Relaxed structures from a DFT study of these cases:
- an O vacancy with added N near the interface of amorphous HfO2 on monolayer WS2
- an O vacancy near the interface of amorphous HfO2 on monolayer WS2

They can include metastable forms and reference structures, such as a clean host or a free molecule. Learned potentials proposed many of the starting structures, and made any amorphous part.

A periodic cell (H8Hf46NO95S32W16, charge +2, net moment 1 μB), relaxed in r2SCAN+rVV10:
198
Lattice="12.6808 0 0 0 10.9819 0 0 0 19.6542" pbc="T T T"
S 1.459 1.468 1.535
S 4.595 1.474 1.539
S 7.752 1.464 1.484
S 10.973 1.466 1.501
S 6.172 4.201 1.518
S 9.37 4.181 1.491
S 12.562 4.188 1.505
S 1.46 6.948 1.502
S 7.755 6.944 1.478
S 10.96 6.927 1.452
S 4.589 6.969 1.55
S 3.046 9.717 1.517
S 6.179 9.714 1.525
S 9.372 9.714 1.465
S 12.574 9.714 1.461
S 3.026 4.206 1.563
W 9.356 0.55 3.027
W 9.355 6.031 3.022
W 12.544 6.031 3.046
W 7.779 8.778 3.037
W 10.977 8.775 2.995
W 3.026 0.548 3.107
W 12.548 0.535 3.071
W 6.192 0.552 3.088
W 1.441 3.289 3.113
W 4.612 3.295 3.115
W 7.777 3.291 3.055
W 10.957 3.296 3.067
W 3.024 6.043 3.106
W 6.193 6.039 3.077
W 1.451 8.781 3.054
W 4.613 8.792 3.099
S 9.393 9.672 4.545
S 10.919 1.445 4.601
S 7.792 1.466 4.623
S 6.219 4.215 4.647
S 9.362 4.219 4.614
S 12.523 4.225 4.643
S 10.931 6.949 4.557
S 1.423 6.96 4.636
S 7.797 6.959 4.608
S 6.223 9.694 4.648
S 12.54 9.671 4.586
S 1.425 1.448 4.671
S 4.615 1.459 4.673
S 3.028 4.222 4.687
S 4.625 6.957 4.66
S 3.016 9.686 4.653
H 11.338 7.876 6.615
H 8.787 9.912 6.716
H 8.822 3.431 7.142
O 12.079 7.801 7.23
O 11.711 10.662 7.162
O 11.766 2.505 7.315
Hf 10.445 1.106 7.421
H 6.198 5.428 7.416
O 8.933 10.618 7.355
O 6.676 6.27 7.537
O 3.337 6.606 7.614
N 2.748 2.66 7.715
O 8.747 2.83 7.905
O 5.238 3.968 7.87
O 4.213 9.837 7.897
O 1.821 9.929 7.957
O 1.203 4.757 8.138
O 5.12 1.123 8.216
Hf 3.415 4.718 8.215
Hf 3.029 0.596 8.387
Hf 12.552 6.185 8.426
O 11.167 4.796 8.535
Hf 12.59 9.516 8.466
Hf 3.145 8.258 8.627
O 7.461 8.882 8.576
Hf 6.507 2.638 8.655
Hf 5.948 10.231 8.811
Hf 0.139 3.072 8.86
O 1.127 7.716 9.04
O 3.016 2.72 9.082
O 7.438 0.671 9.26
O 0.861 1.214 9.278
Hf 7.111 6.92 9.295
O 10.374 0.643 9.36
O 9.106 6.343 9.426
Hf 9.042 9.946 9.429
O 5.142 7.896 9.527
O 10.673 8.768 9.455
O 7.389 4.448 9.623
Hf 9.507 4.319 9.706
O 3.574 5.264 10.197
O 3.08 0.158 10.316
O 11.24 3.059 10.375
O 12.206 6.45 10.424
O 0.373 9.777 10.446
O 5.911 2.52 10.537
O 0.934 3.745 10.653
O 2.946 8.218 10.742
O 5.715 10.52 10.739
O 8.622 2.675 10.94
O 8.42 8.456 10.895
Hf 10.154 7.264 10.989
Hf 1.136 0.577 11.226
O 6.376 6.193 11.154
Hf 0.801 7.964 11.225
Hf 10.282 1.496 11.274
Hf 4.474 6.873 11.286
O 8.849 10.892 11.301
Hf 7.046 1.014 11.407
O 10.254 5.212 11.415
Hf 6.73 4.142 11.631
Hf 2.741 3.989 11.687
Hf 12.226 4.693 11.841
Hf 3.98 10.154 11.88
O 1.476 5.582 12.084
O 11.586 8.187 12.136
O 12.02 0.797 12.208
O 2.009 2.124 12.327
O 4.825 4.207 12.392
O 5.127 8.537 12.447
O 2.029 10.247 12.513
Hf 8.236 9.256 12.795
O 4.56 0.599 13.012
O 6.877 2.394 13.007
O 8.14 4.668 13.045
O 9.27 7.345 13.024
O 1.447 7.912 13.089
O 3.713 6.522 13.197
O 7.095 10.832 13.159
O 9.774 1.692 13.25
O 12.338 3.508 13.43
O 9.933 9.81 13.534
O 12.138 6.094 13.685
O 2.694 4.084 13.758
Hf 1.755 6.12 14.109
Hf 11.024 7.942 14.116
Hf 11.131 0.381 14.169
Hf 1.35 2.523 14.276
Hf 8.521 3.006 14.293
O 5.99 5.943 14.261
Hf 5.006 7.749 14.343
Hf 8.031 6.265 14.431
O 7.161 8.295 14.39
Hf 1.574 9.465 14.439
Hf 5.879 0.877 14.46
Hf 4.605 4.485 14.526
O 12.216 9.614 14.544
O 1.754 0.515 14.777
O 3.519 9.062 14.872
O 4.742 2.482 15.148
O 9.978 6.16 15.182
Hf 11.536 4.764 15.275
O 12.435 1.705 15.405
O 0.907 4.567 15.423
O 1.263 7.561 15.447
O 7.5 1.777 15.528
O 10.181 3.233 15.468
O 7.801 4.508 15.533
O 3.395 5.84 15.553
O 5.681 10.284 15.663
O 10.152 0.529 15.841
O 9.934 8.692 15.896
O 2.244 2.587 16.193
O 5.222 7.798 16.382
O 11.952 6.509 16.51
O 7.829 6.919 16.494
O 5.263 4.479 16.635
Hf 7.046 8.878 16.624
O 1.615 9.649 16.724
Hf 1.267 0.69 16.821
Hf 3.872 9.486 16.889
Hf 11.2 2.055 17.098
Hf 4.222 2.443 17.142
O 8.054 10.515 17.146
O 11.783 4.051 17.238
Hf 10.13 7.099 17.158
Hf 0.785 7.72 17.342
O 3.331 0.514 17.363
Hf 1.196 3.978 17.386
Hf 7.185 5.053 17.357
Hf 10.221 10.165 17.4
O 12.035 0.1 17.467
Hf 7.731 1.54 17.51
Hf 3.779 5.975 17.522
O 5.796 1.549 17.939
O 1.598 5.915 17.936
O 3.048 7.896 17.857
O 11.557 8.453 17.994
O 0.518 2.191 18.084
O 3.234 3.984 18.106
O 9.713 1.238 18.233
O 7.826 3.419 18.151
O 5.631 9.438 18.166
O 9.129 5.652 18.269
O 8.889 8.505 18.268
O 5.667 6.08 18.54
H 5.816 10.31 18.55
H 9.507 4.869 18.69
H 5.835 6.862 19.08
H 8.753 8.326 19.205

A periodic cell (H8Hf46NO95S32W16, net moment 1 μB), relaxed in r2SCAN+rVV10:
198
Lattice="12.6808 0 0 0 10.9819 0 0 0 19.6542" pbc="T T T"
S 1.481 1.496 1.548
S 7.746 1.505 1.459
S 6.189 4.223 1.54
S 9.393 4.195 1.515
S 12.575 4.198 1.535
S 10.981 6.943 1.47
S 1.48 6.963 1.525
S 7.779 6.97 1.494
S 3.07 9.738 1.539
S 6.206 9.745 1.543
S 9.408 9.741 1.502
S 12.606 9.73 1.488
S 4.612 1.495 1.567
S 10.975 1.458 1.559
S 3.043 4.227 1.588
S 4.613 6.997 1.569
W 9.375 6.051 3.043
W 11.028 8.78 3.022
W 12.607 0.543 3.099
W 3.031 0.575 3.129
W 6.235 0.594 3.108
W 9.272 0.608 3.063
W 1.459 3.306 3.142
W 4.628 3.319 3.138
W 7.788 3.3 3.077
W 10.971 3.311 3.098
W 12.556 6.047 3.069
W 3.049 6.065 3.127
W 6.215 6.064 3.094
W 1.476 8.799 3.076
W 4.64 8.822 3.116
W 7.801 8.801 3.057
S 10.921 1.447 4.629
S 9.377 4.237 4.638
S 7.819 6.984 4.628
S 10.948 6.96 4.586
S 9.422 9.695 4.561
S 12.576 9.686 4.613
S 1.454 1.475 4.714
S 4.633 1.479 4.69
S 7.779 1.518 4.703
S 3.05 4.246 4.714
S 6.237 4.242 4.665
S 12.538 4.242 4.668
S 1.446 6.976 4.659
S 4.652 6.986 4.676
S 3.045 9.706 4.672
S 6.248 9.723 4.668
H 11.319 7.986 6.66
H 8.928 10.022 6.682
H 8.863 3.433 7.15
O 12.083 7.867 7.239
O 11.782 10.717 7.205
O 11.891 2.58 7.419
H 6.197 5.417 7.401
O 9.022 10.692 7.371
Hf 10.552 1.189 7.459
O 6.652 6.27 7.527
O 3.435 6.559 7.619
N 2.563 2.582 7.676
O 5.266 3.907 7.817
O 8.797 2.843 7.922
O 4.255 9.802 7.88
O 1.886 9.887 7.928
O 1.248 4.871 8.049
Hf 3.439 4.628 8.144
O 5.133 1.105 8.232
Hf 3.08 0.599 8.376
O 10.97 4.952 8.385
Hf 12.487 6.165 8.358
O 7.485 8.905 8.544
Hf 12.67 9.548 8.49
Hf 0.681 2.925 8.649
Hf 3.167 8.212 8.605
Hf 6.539 2.617 8.657
Hf 5.957 10.216 8.821
O 1.137 7.684 9.007
O 2.926 2.745 9.191
O 7.446 0.675 9.25
O 0.877 0.993 9.274
Hf 7.092 6.954 9.269
O 10.392 0.691 9.392
O 9.047 6.391 9.434
Hf 9.059 9.996 9.415
O 10.673 8.805 9.463
O 7.379 4.429 9.595
O 5.158 7.913 9.55
Hf 9.508 4.366 9.653
O 3.58 5.236 10.138
O 3.119 0.121 10.313
O 12.173 6.402 10.363
O 5.892 2.513 10.529
O 11.12 3.179 10.489
O 0.866 3.712 10.548
O 0.405 9.685 10.495
O 2.952 8.149 10.732
O 5.76 10.504 10.758
O 8.399 8.494 10.887
O 8.539 2.652 10.965
Hf 10.128 7.304 10.959
O 6.394 6.185 11.132
Hf 1.146 0.494 11.236
Hf 0.817 7.838 11.183
Hf 10.277 1.554 11.273
Hf 4.476 6.806 11.278
O 8.843 10.908 11.305
Hf 7.058 1.033 11.416
O 10.196 5.286 11.411
Hf 2.688 3.957 11.573
Hf 6.739 4.136 11.599
Hf 12.144 4.643 11.735
Hf 4.012 10.118 11.859
O 1.443 5.563 11.999
O 11.598 8.128 12.122
O 12.017 0.787 12.194
O 1.972 2.108 12.277
O 4.806 4.252 12.331
O 5.144 8.496 12.434
O 2.082 10.227 12.528
Hf 8.224 9.27 12.781
O 4.564 0.563 13.014
O 6.835 2.407 13.028
O 8.129 4.663 13.045
O 9.242 7.362 13.019
O 1.445 7.894 13.061
O 3.698 6.514 13.193
O 7.112 10.855 13.187
O 9.769 1.697 13.263
O 12.32 3.524 13.389
O 9.938 9.801 13.502
O 2.665 4.074 13.674
O 12.144 6.101 13.698
Hf 11.126 0.364 14.14
Hf 1.72 6.093 14.057
Hf 11.016 7.922 14.085
Hf 1.322 2.527 14.225
O 5.978 5.933 14.244
Hf 8.501 3.004 14.29
Hf 4.997 7.737 14.328
Hf 8.019 6.266 14.417
O 7.144 8.296 14.391
Hf 1.571 9.441 14.414
Hf 5.867 0.875 14.46
Hf 4.574 4.481 14.463
O 12.213 9.589 14.527
O 1.718 0.506 14.74
O 3.518 9.056 14.862
O 4.72 2.489 15.11
Hf 11.526 4.76 15.248
O 9.967 6.158 15.165
O 12.415 1.714 15.372
O 0.896 4.547 15.389
O 1.276 7.535 15.424
O 7.487 1.78 15.541
O 10.164 3.237 15.464
O 7.798 4.513 15.529
O 3.362 5.797 15.525
O 5.666 10.281 15.67
O 10.145 0.516 15.815
O 9.917 8.688 15.882
O 2.233 2.581 16.148
O 5.207 7.78 16.369
O 11.944 6.499 16.496
O 7.82 6.919 16.489
O 5.253 4.475 16.605
Hf 7.032 8.871 16.617
O 1.609 9.642 16.697
Hf 1.257 0.686 16.779
Hf 3.863 9.482 16.874
Hf 11.189 2.053 17.069
Hf 4.208 2.453 17.106
Hf 10.125 7.1 17.145
O 8.039 10.508 17.14
O 11.78 4.046 17.215
O 3.319 0.511 17.324
Hf 7.171 5.05 17.347
Hf 0.783 7.71 17.313
O 12.03 0.096 17.431
Hf 1.188 3.968 17.352
Hf 10.214 10.163 17.378
Hf 7.712 1.535 17.521
Hf 3.768 5.965 17.488
O 3.033 7.886 17.83
O 5.769 1.558 17.913
O 1.59 5.904 17.907
O 0.516 2.182 18.047
O 11.56 8.454 17.964
O 7.811 3.417 18.14
O 3.22 3.975 18.08
O 9.709 1.236 18.204
O 9.121 5.647 18.25
O 5.617 9.403 18.163
O 8.904 8.508 18.268
O 5.642 6.053 18.528
H 5.807 10.243 18.606
H 9.493 4.886 18.711
H 5.796 6.785 19.139
H 8.797 8.381 19.218

A periodic cell (H8Hf46NO95S32W16, charge +5), relaxed in r2SCAN+rVV10:
198
Lattice="12.6808 0 0 0 10.9819 0 0 0 19.6542" pbc="T T T"
S 1.358 1.411 1.523
S 4.507 1.417 1.529
S 7.665 1.414 1.486
S 10.868 1.411 1.499
S 9.27 4.14 1.493
S 12.461 4.142 1.503
S 6.081 4.156 1.51
S 1.365 6.894 1.515
S 4.497 6.908 1.548
S 7.669 6.897 1.488
S 10.866 6.886 1.471
S 2.948 9.651 1.519
S 6.091 9.651 1.534
S 9.28 9.657 1.493
S 12.469 9.651 1.474
S 2.931 4.155 1.56
W 9.261 0.501 3.03
W 7.678 3.244 3.045
W 9.261 5.982 3.028
W 12.445 5.98 3.049
W 7.687 8.727 3.05
W 10.882 8.726 3.018
W 2.929 0.494 3.085
W 6.098 0.498 3.076
W 12.445 0.485 3.059
W 1.342 3.233 3.094
W 4.517 3.241 3.095
W 10.858 3.241 3.054
W 2.931 5.987 3.104
W 6.099 5.986 3.071
W 1.35 8.727 3.059
W 4.517 8.734 3.094
S 1.331 1.396 4.644
S 4.516 1.406 4.645
S 7.693 1.42 4.61
S 10.831 1.398 4.592
S 6.119 4.159 4.631
S 9.268 4.162 4.602
S 12.427 4.159 4.624
S 1.332 6.902 4.629
S 4.532 6.9 4.649
S 7.699 6.902 4.603
S 10.841 6.892 4.57
S 2.926 9.639 4.636
S 6.124 9.646 4.641
S 9.296 9.634 4.565
S 12.446 9.635 4.587
S 2.931 4.152 4.67
H 11.256 7.974 6.754
H 8.658 9.927 6.795
H 8.809 3.497 7.162
O 12.103 7.84 7.196
O 11.532 10.597 7.208
O 11.525 2.5 7.296
H 6.156 5.477 7.291
O 6.791 6.199 7.435
O 8.566 10.671 7.408
Hf 10.272 1.072 7.48
O 3.293 6.537 7.539
O 5.23 1.175 7.933
O 8.679 2.869 7.894
O 5.099 3.961 7.861
O 1.924 9.922 7.871
O 1.154 4.764 7.999
O 4.426 9.715 7.972
N 1.587 1.904 8.128
Hf 3.268 0.494 8.278
Hf 3.318 4.716 8.256
Hf 12.581 6.254 8.421
Hf 0.019 9.55 8.416
O 11.178 4.847 8.541
Hf 6.253 10.406 8.511
Hf 3.269 8.161 8.644
O 2.772 2.547 8.653
Hf 6.5 2.75 8.667
O 7.498 8.793 8.682
Hf 12.609 3.213 8.773
O 1.195 7.727 9.015
O 7.422 0.887 9.318
O 0.76 1.313 9.268
Hf 7.088 6.813 9.265
O 10.315 0.636 9.395
O 9.123 6.363 9.484
O 5.08 7.446 9.479
O 10.731 8.755 9.468
Hf 9.104 9.867 9.541
O 7.35 4.512 9.602
Hf 9.501 4.365 9.751
O 3.073 0.195 10.193
O 3.514 5.193 10.161
O 11.187 3.084 10.391
O 12.247 6.471 10.419
O 0.45 9.809 10.39
O 5.724 10.421 10.445
O 5.829 2.59 10.527
O 0.935 3.786 10.562
O 3.034 8.21 10.746
O 8.604 2.81 10.981
O 8.531 8.491 10.986
Hf 10.206 7.266 11.055
O 6.496 6.216 11.247
Hf 0.846 7.976 11.217
Hf 1.161 0.579 11.279
Hf 10.19 1.54 11.307
O 8.759 10.944 11.309
Hf 6.823 0.975 11.417
Hf 4.557 6.728 11.375
O 10.289 5.232 11.455
Hf 2.71 3.987 11.688
Hf 6.767 4.159 11.655
Hf 4.06 10.097 11.687
Hf 12.254 4.697 11.833
O 1.509 5.607 12.08
O 11.656 8.222 12.144
O 12.019 0.813 12.163
O 2.016 2.143 12.32
O 4.808 4.439 12.325
O 5.184 8.524 12.383
O 2.155 10.309 12.481
O 4.862 0.629 12.655
Hf 8.308 9.315 12.852
O 6.849 2.453 13.008
O 8.159 4.705 13.08
O 9.345 7.379 13.084
O 1.48 7.964 13.075
O 7.168 10.877 13.218
O 9.794 1.73 13.278
O 3.731 6.6 13.331
O 12.371 3.519 13.421
O 10.021 9.857 13.537
O 2.722 4.109 13.749
O 12.169 6.114 13.683
Hf 1.772 6.154 14.122
Hf 11.1 7.974 14.147
Hf 11.184 0.433 14.176
Hf 1.382 2.571 14.304
Hf 8.526 3.039 14.3
O 6.008 6.022 14.313
Hf 5.075 7.868 14.344
Hf 5.881 0.929 14.432
O 7.217 8.349 14.422
Hf 1.631 9.509 14.429
Hf 8.063 6.301 14.453
Hf 4.612 4.574 14.553
O 12.278 9.669 14.562
O 1.796 0.564 14.77
O 3.567 9.143 14.88
O 4.718 2.513 15.107
O 9.995 6.168 15.22
Hf 11.549 4.787 15.268
O 12.473 1.747 15.432
O 0.917 4.582 15.422
O 1.333 7.612 15.44
O 7.476 1.796 15.508
O 10.191 3.255 15.483
O 7.816 4.534 15.558
O 3.341 5.771 15.635
O 5.706 10.329 15.634
O 10.187 0.565 15.85
O 9.981 8.725 15.908
O 2.267 2.625 16.22
O 5.242 7.85 16.393
O 11.989 6.588 16.451
O 7.853 6.96 16.523
Hf 7.075 8.926 16.624
O 5.281 4.489 16.659
O 1.648 9.69 16.727
Hf 1.289 0.728 16.833
Hf 3.888 9.521 16.906
Hf 11.219 2.1 17.109
Hf 4.241 2.486 17.137
O 11.794 4.108 17.247
Hf 10.16 7.121 17.163
O 8.087 10.557 17.16
Hf 0.814 7.761 17.336
O 3.351 0.554 17.381
Hf 1.211 4.022 17.393
Hf 7.201 5.091 17.369
Hf 10.253 10.198 17.395
O 12.059 0.139 17.498
Hf 7.746 1.582 17.49
Hf 3.782 5.993 17.56
O 5.816 1.572 17.945
O 3.071 7.927 17.886
O 1.596 5.952 17.979
O 11.597 8.466 18.027
O 0.533 2.24 18.107
O 9.727 1.287 18.248
O 7.826 3.453 18.186
O 3.251 4.005 18.157
O 5.658 9.526 18.169
O 9.157 5.685 18.305
O 8.929 8.542 18.277
H 5.83 10.437 18.468
H 9.546 4.862 18.625
O 5.686 6.141 18.569
H 5.858 7.02 18.931
H 8.793 8.323 19.204

A periodic cell (H8Hf46NO95S32W16, charge +5), relaxed in r2SCAN+rVV10:
198
Lattice="12.6808 0 0 0 10.9819 0 0 0 19.6542" pbc="T T T"
S 0.797 1.338 1.564
S 3.975 1.342 1.585
S 7.147 1.346 1.58
S 10.314 1.359 1.612
S 2.393 4.093 1.561
S 5.566 4.088 1.567
S 8.738 4.098 1.59
S 11.894 4.101 1.569
S 0.809 6.842 1.583
S 3.975 6.841 1.571
S 10.328 6.84 1.577
S 7.159 6.855 1.59
S 2.386 9.587 1.573
S 5.552 9.598 1.597
S 8.724 9.602 1.601
S 11.907 9.588 1.57
W 2.378 0.433 3.141
W 11.906 0.425 3.144
W 0.805 3.181 3.119
W 3.98 3.181 3.131
W 7.146 3.18 3.14
W 2.4 5.917 3.137
W 5.564 5.921 3.132
W 8.74 5.934 3.144
W 11.905 5.925 3.147
W 0.81 8.671 3.147
W 3.972 8.674 3.143
W 7.13 8.674 3.148
W 10.331 8.665 3.139
W 5.561 0.434 3.16
W 8.721 0.445 3.159
W 10.323 3.197 3.157
S 0.784 1.367 4.672
S 3.959 1.354 4.723
S 7.136 1.357 4.709
S 10.323 1.356 4.715
S 2.4 4.082 4.684
S 5.559 4.097 4.7
S 8.727 4.114 4.705
S 11.922 4.099 4.71
S 0.82 6.826 4.72
S 3.984 6.837 4.697
S 7.144 6.843 4.7
S 10.317 6.842 4.708
S 2.391 9.588 4.706
S 5.552 9.58 4.725
S 8.727 9.567 4.68
S 11.907 9.573 4.698
H 8.856 10.081 6.754
H 8.525 3.237 6.866
H 5.751 6.203 7.061
O 1.807 0.665 7.166
O 11.914 0.1 7.29
O 8.429 2.45 7.434
Hf 10.417 1.31 7.533
O 11.756 7.641 7.52
O 9.148 10.651 7.483
O 5.761 0.693 7.556
O 1.51 4.554 7.577
O 1.391 8.581 7.647
N 1.67 1.809 7.671
O 6.196 5.681 7.743
Hf 3.773 1.043 7.806
H 10.885 7.312 7.801
Hf 0.76 6.455 7.936
O 3.085 6.49 7.852
O 4.677 3 8.012
O 3.996 9.942 8.076
O 11.012 3.14 8.153
Hf 12.405 9.522 8.342
Hf 6.655 2.288 8.47
Hf 3.418 4.575 8.492
O 7.624 8.745 8.549
Hf 3.106 8.251 8.741
Hf 0.35 3.369 8.816
Hf 5.976 9.889 8.756
O 12.134 5.295 8.995
Hf 7.307 6.634 9.12
O 9.438 6.51 9.225
O 5.304 7.847 9.29
O 7.385 0.494 9.357
O 10.343 0.762 9.443
O 0.707 1.495 9.445
O 7.884 4.567 9.434
Hf 9.023 10.088 9.524
Hf 10.07 4.5 9.596
O 10.768 8.994 9.55
O 1.301 7.157 9.732
O 3.894 1.295 9.814
O 2.209 3.708 9.861
O 0.723 9.887 10.074
O 4.092 5.289 10.264
O 6.367 2.565 10.414
O 3.19 0.206 10.451
O 11.823 3.261 10.713
O 5.667 10.294 10.674
O 3.298 8.375 10.794
O 9.191 3.124 10.897
Hf 10.239 7.468 10.915
O 6.716 6.185 11.03
O 8.532 8.584 10.966
Hf 1.231 0.714 11.163
Hf 4.833 6.955 11.226
Hf 10.462 1.64 11.307
O 10.655 5.52 11.29
Hf 1.145 8.339 11.345
O 8.849 0.114 11.387
Hf 6.862 0.863 11.489
Hf 7.237 4.112 11.51
Hf 3.229 3.949 11.703
O 11.92 7.976 11.942
Hf 4.138 10.086 12.04
Hf 12.384 4.748 12.091
O 1.635 5.225 12.069
O 12.167 0.718 12.159
O 2.087 2.24 12.243
O 5.242 4.029 12.397
O 2.04 10.112 12.377
O 5.397 8.503 12.512
O 5.001 0.71 12.78
O 7.291 2.366 12.883
Hf 8.428 9.271 12.891
O 8.505 4.68 13.049
O 3.954 6.364 12.987
O 9.489 7.362 13.014
O 1.783 7.787 13.117
O 10.056 1.711 13.284
O 7.241 10.758 13.279
O 10.218 9.773 13.427
O 12.457 3.481 13.565
O 3.041 3.994 13.809
O 12.369 6.081 13.753
Hf 11.385 0.35 14.142
Hf 2.054 6.019 14.098
Hf 11.211 7.895 14.102
O 6.274 5.901 14.151
Hf 1.581 2.516 14.29
Hf 8.781 2.997 14.297
Hf 5.173 7.594 14.357
O 12.451 9.533 14.436
Hf 4.951 4.386 14.48
Hf 8.278 6.25 14.454
O 7.376 8.262 14.459
Hf 1.788 9.38 14.48
Hf 6.131 0.838 14.564
O 1.997 0.476 14.687
O 3.798 9.123 14.706
O 4.966 2.406 15.147
O 10.233 6.131 15.194
O 0.009 1.658 15.412
O 1.183 4.52 15.43
Hf 11.772 4.719 15.382
O 3.775 5.95 15.412
O 7.722 1.745 15.505
O 7.997 4.482 15.517
O 1.516 7.464 15.455
O 10.394 3.199 15.563
O 5.851 10.298 15.742
O 10.401 0.476 15.805
O 10.234 8.623 15.846
O 2.487 2.528 16.19
O 5.421 7.77 16.362
O 8.071 6.877 16.529
O 5.504 4.447 16.586
O 12.201 6.408 16.619
O 1.856 9.606 16.64
Hf 7.261 8.813 16.657
Hf 1.507 0.655 16.797
Hf 4.115 9.485 16.86
O 8.299 10.454 17.031
Hf 11.445 1.994 17.111
Hf 4.464 2.402 17.154
Hf 10.383 7.065 17.192
O 12.064 3.97 17.284
O 12.29 0.045 17.431
O 3.559 0.469 17.358
Hf 1.475 3.913 17.418
Hf 7.428 4.999 17.372
Hf 1.04 7.66 17.356
Hf 10.475 10.12 17.368
Hf 7.973 1.471 17.499
Hf 4.037 5.977 17.477
O 3.277 7.885 17.814
O 6.039 1.495 17.918
O 1.895 5.871 17.906
O 11.807 8.426 17.977
O 0.795 2.116 18.092
O 8.079 3.346 18.111
O 3.506 3.958 18.083
O 9.95 1.131 18.214
O 5.85 9.382 18.178
O 9.38 5.584 18.259
O 9.155 8.504 18.269
O 5.871 6.012 18.531
H 6.023 10.241 18.594
H 9.767 4.823 18.709
H 6.059 6.666 19.219
H 9.05 8.428 19.226

A periodic cell (H8Hf46NO95S32W16, charge +3), relaxed in HSE06+D3(BJ):
198
Lattice="12.6808 0 0 0 10.9819 0 0 0 19.6542" pbc="T T T"
S 7.66 1.419 1.524
S 10.868 1.421 1.544
S 9.275 4.146 1.532
S 12.455 4.148 1.544
S 6.079 4.157 1.549
S 1.359 6.901 1.541
S 7.667 6.907 1.522
S 10.864 6.891 1.509
S 2.943 9.664 1.543
S 9.271 9.661 1.527
S 12.466 9.666 1.51
S 1.351 1.422 1.558
S 4.502 1.427 1.561
S 2.925 4.159 1.588
S 4.493 6.919 1.575
S 6.087 9.665 1.557
W 10.877 8.733 3.045
W 2.924 0.502 3.109
W 6.093 0.506 3.105
W 9.255 0.505 3.061
W 12.448 0.492 3.095
W 1.341 3.242 3.126
W 4.513 3.248 3.124
W 7.68 3.249 3.078
W 10.857 3.253 3.095
W 2.927 5.994 3.123
W 6.099 5.994 3.095
W 9.26 5.99 3.06
W 12.446 5.987 3.078
W 1.353 8.736 3.078
W 4.516 8.746 3.111
W 7.679 8.734 3.075
S 7.687 1.426 4.632
S 10.823 1.399 4.614
S 6.115 4.168 4.647
S 9.262 4.173 4.629
S 1.334 6.913 4.644
S 7.694 6.912 4.623
S 10.838 6.904 4.591
S 2.923 9.646 4.65
S 9.288 9.635 4.584
S 12.451 9.635 4.604
S 1.335 1.404 4.667
S 4.506 1.412 4.663
S 2.929 4.166 4.688
S 12.429 4.175 4.651
S 4.527 6.912 4.657
S 6.115 9.653 4.657
H 11.407 7.878 6.587
H 8.675 9.942 6.757
H 8.79 3.472 7.121
O 12.138 7.808 7.209
O 11.568 10.6 7.247
O 11.528 2.489 7.331
H 6.178 5.477 7.254
Hf 10.29 1.054 7.426
O 6.799 6.189 7.449
O 8.582 10.641 7.419
O 3.296 6.513 7.563
O 5.241 1.161 7.938
O 8.678 2.879 7.879
O 5.113 3.941 7.874
O 1.94 9.898 7.895
O 1.176 4.728 8
O 4.441 9.701 7.983
N 1.599 1.877 8.189
Hf 3.333 4.688 8.239
Hf 3.282 0.476 8.261
Hf 12.621 6.226 8.407
Hf 0.031 9.509 8.406
O 11.208 4.844 8.546
Hf 6.27 10.399 8.482
Hf 3.282 8.144 8.639
O 2.782 2.517 8.677
Hf 6.519 2.741 8.654
O 7.498 8.784 8.702
Hf 12.623 3.2 8.777
O 1.216 7.7 9.027
O 7.422 0.873 9.309
O 0.806 1.343 9.311
Hf 7.096 6.799 9.26
O 10.289 0.64 9.368
O 9.13 6.35 9.481
O 5.087 7.422 9.483
O 10.744 8.751 9.471
Hf 9.119 9.862 9.524
O 7.37 4.497 9.604
Hf 9.52 4.356 9.734
O 3.085 0.171 10.182
O 3.52 5.164 10.153
O 11.199 3.079 10.386
O 12.266 6.465 10.406
O 0.47 9.787 10.383
O 5.736 10.406 10.425
O 5.862 2.579 10.521
O 0.939 3.806 10.568
O 3.05 8.189 10.739
O 8.634 2.813 10.964
Hf 10.225 7.261 11.032
O 8.562 8.486 10.982
O 6.503 6.195 11.235
Hf 0.868 7.956 11.214
Hf 1.185 0.548 11.279
Hf 10.2 1.529 11.277
O 8.764 10.934 11.293
Hf 6.825 0.951 11.401
O 10.308 5.23 11.438
Hf 4.568 6.7 11.369
Hf 6.785 4.14 11.646
Hf 2.71 3.98 11.679
Hf 4.08 10.078 11.663
Hf 12.264 4.704 11.836
O 12.03 0.801 12.13
O 1.52 5.607 12.084
O 11.679 8.195 12.13
O 2.026 2.132 12.302
O 4.822 4.427 12.311
O 5.186 8.501 12.37
O 2.187 10.287 12.475
O 4.892 0.605 12.633
Hf 8.329 9.303 12.84
O 6.874 2.433 12.99
O 8.172 4.691 13.074
O 9.363 7.372 13.073
O 1.505 7.948 13.072
O 9.814 1.725 13.25
O 7.183 10.859 13.199
O 3.753 6.574 13.332
O 12.4 3.512 13.404
O 10.041 9.845 13.511
O 2.733 4.098 13.735
O 12.185 6.101 13.693
Hf 11.202 0.429 14.144
Hf 1.782 6.144 14.123
Hf 11.111 7.974 14.124
Hf 1.393 2.561 14.29
Hf 8.548 3.028 14.287
O 6.029 6.017 14.296
Hf 5.099 7.86 14.333
Hf 5.907 0.915 14.415
O 7.237 8.33 14.404
Hf 1.642 9.489 14.425
Hf 4.621 4.581 14.541
Hf 8.088 6.292 14.452
O 12.296 9.671 14.503
O 1.801 0.544 14.746
O 3.568 9.097 14.875
O 4.738 2.5 15.079
O 10.029 6.179 15.214
Hf 11.567 4.781 15.288
O 12.487 1.732 15.398
O 0.933 4.558 15.414
O 1.267 7.596 15.428
O 7.496 1.784 15.489
O 10.213 3.25 15.452
O 7.842 4.532 15.539
O 3.346 5.767 15.626
O 5.712 10.294 15.583
O 10.215 0.548 15.812
O 10.049 8.702 15.883
O 2.279 2.6 16.194
O 5.252 7.838 16.378
O 12.003 6.495 16.545
O 7.873 6.957 16.511
O 5.293 4.483 16.615
Hf 7.067 8.909 16.63
O 1.661 9.666 16.703
Hf 1.312 0.707 16.809
Hf 3.893 9.49 16.895
Hf 11.243 2.062 17.089
Hf 4.259 2.462 17.108
O 8.104 10.532 17.091
O 11.82 4.045 17.233
Hf 10.189 7.119 17.174
O 3.366 0.531 17.34
Hf 0.827 7.725 17.346
Hf 1.229 3.987 17.387
Hf 7.23 5.07 17.362
Hf 10.276 10.186 17.366
O 12.08 0.12 17.456
Hf 7.764 1.552 17.477
Hf 3.791 5.96 17.56
O 5.83 1.548 17.894
O 3.067 7.897 17.852
O 1.631 5.915 17.967
O 11.627 8.461 17.997
O 0.562 2.198 18.072
O 7.851 3.422 18.128
O 3.268 3.972 18.114
O 5.656 9.542 18.135
O 9.743 1.243 18.199
O 9.164 5.667 18.273
O 8.972 8.555 18.264
H 5.805 10.446 18.448
O 5.692 6.049 18.547
H 9.539 4.897 18.708
H 5.865 6.719 19.212
H 8.869 8.464 19.213
